Simulation summary

DFT (r2SCAN) run on Al12 Na9 Ni7 O36 [C2/m] finished: calculated bandgap energy = 0.97 eV